[r²SCAN] NbTa2W3 in #65, neutral W-on-Ta antisite defect (site 2 of 3), 36-atom host supercell: average outward relaxation of the first-neighbor shell around the defect = -0.025 Å, maximum change in position of a host atom = 0.025 Å
[r²SCAN] Si5Sn in #36, neutral Si-site vacancy (site 3 of 5), 36-atom host supercell (remark: doubtful: a label or description may not fit the structure that was computed): average outward relaxation of the first-neighbor shell around the defect = -0.583 Å, maximum change in position of a host atom = 2.103 Å
[r²SCAN] Mo3Ta in #123, neutral Mo-site vacancy (next to 4 Mo and 4 Ta), 32-atom host supercell: average outward relaxation of the first-neighbor shell around the defect = -0.038 Å, maximum change in position of a host atom = 0.059 Å
[r²SCAN] Cu2GeTe4Tl2 in #42, neutral Ge-on-Tl antisite defect, 36-atom host supercell: average outward relaxation of the first-neighbor shell around the defect = -0.018 Å, maximum change in position of a host atom = 0.196 Å
[r²SCAN] Pt5InBi in P4/mmm, neutral Pt-on-Bi antisite, 28-atom cell: average outward relaxation of the first-neighbor shell around the defect = -0.063 Å, maximum change in position of a host atom = 0.063 Å
[GGA-PBEsol] La2Pd3IrSn4 in P-4m2, neutral Sn vacancy (site 1 of 3), 30-atom cell (remark: doubtful: the cell's symmetry or starting geometry may have kept it from a lower structure): average outward relaxation of the first-neighbor shell around the defect = -0.768 Å, maximum change in position of a host atom = 0.784 Å
[r²SCAN] ordered Sc0.125Ga0.125Al0.75N in #6, neutral Al-site vacancy (site 5 of 6), 32-atom host supercell: average outward relaxation of the first-neighbor shell around the defect = 0.192 Å, maximum change in position of a host atom = 0.207 Å
[r²SCAN] As4Sc5Se in #87, neutral Sc-site vacancy (next to 4 As and 2 Se), 30-atom host supercell: average outward relaxation of the first-neighbor shell around the defect = 0.025 Å, maximum change in position of a host atom = 0.060 Å
[rVV10] ClGa in #12, neutral Cl-site vacancy, 32-atom host supercell: average outward relaxation of the first-neighbor shell around the defect = 0.566 Å, maximum change in position of a host atom = 1.548 Å
[r²SCAN] La2CuAl3 in P63/mmc, neutral Al vacancy, 36-atom cell: average outward relaxation of the first-neighbor shell around the defect = -0.001 Å, maximum change in position of a host atom = 0.330 Å
[r²SCAN] BaTiV2O8 in C2/m, neutral V-on-Ti antisite, 48-atom cell: average outward relaxation of the first-neighbor shell around the defect = -0.036 Å, maximum change in position of a host atom = 0.065 Å
[r²SCAN] HfFe4Pd in F-43m, neutral Hf-on-Fe antisite, 24-atom cell: average outward relaxation of the first-neighbor shell around the defect = 0.070 Å, maximum change in position of a host atom = 0.115 Å
[GGA-PBEsol] N6Nb2TiV3 in #1, neutral vanadium-site vacancy (site 3 of 3), 36-atom host supercell: average outward relaxation of the first-neighbor shell around the defect = 0.019 Å, maximum change in position of a host atom = 0.212 Å
[GGA-PBEsol] ordered InP0.375As0.25Sb0.375 in #8, neutral In-site vacancy (site 3 of 8), 48-atom host supercell: average outward relaxation of the first-neighbor shell around the defect = -0.234 Å, maximum change in position of a host atom = 0.643 Å
[r²SCAN] CuGaSe4Si in #82, neutral Si-site vacancy, 35-atom host supercell: average outward relaxation of the first-neighbor shell around the defect = -0.471 Å, maximum change in position of a host atom = 0.776 Å
[r²SCAN] MgNb2S4 in #58, neutral Nb-on-Mg antisite defect, 28-atom host supercell: average outward relaxation of the first-neighbor shell around the defect = -0.024 Å, maximum change in position of a host atom = 0.051 Å
[r²SCAN] SrPdSb in I41md, neutral Sb vacancy, 30-atom cell: average outward relaxation of the first-neighbor shell around the defect = 0.155 Å, maximum change in position of a host atom = 0.221 Å
[r²SCAN] InPt9Sn2 in #123, neutral Sn-site vacancy, 24-atom host supercell: average outward relaxation of the first-neighbor shell around the defect = -0.050 Å, maximum change in position of a host atom = 0.094 Å
[HSE] CsAuTe in Pmma, neutral Au-on-Cs antisite, 24-atom cell: average outward relaxation of the first-neighbor shell around the defect = -0.069 Å, maximum change in position of a host atom = 0.616 Å
[r²SCAN] Hf2In3Ti4 in #12, neutral In-on-Ti antisite defect (next to 2 Hf, 4 In and 6 Ti), 27-atom host supercell: average outward relaxation of the first-neighbor shell around the defect = 0.056 Å, maximum change in position of a host atom = 0.104 Å
[r²SCAN] NbRuFePt in Pmmm, neutral Nb-on-Ru antisite, 32-atom cell: average outward relaxation of the first-neighbor shell around the defect = 0.061 Å, maximum change in position of a host atom = 0.117 Å
[r²SCAN] Ba2GaMg4Sn3 in #115, neutral Mg-site vacancy (site 2 of 3), 30-atom host supercell: average outward relaxation of the first-neighbor shell around the defect = -0.029 Å, maximum change in position of a host atom = 0.098 Å
[r2SCAN+D3(BJ)] TaMoS4 in P-6m2, neutral Mo vacancy, 24-atom cell: average outward relaxation of the first-neighbor shell around the defect = 0.059 Å, maximum change in position of a host atom = 0.077 Å
[r²SCAN] InAlAsSb in P-4m2, neutral As vacancy, 32-atom cell: average outward relaxation of the first-neighbor shell around the defect = -0.333 Å, maximum change in position of a host atom = 0.802 Å